CrCo2Pt (space group P4/mmm) | DFT-r2SCAN | calculated Eg: 0.00 eV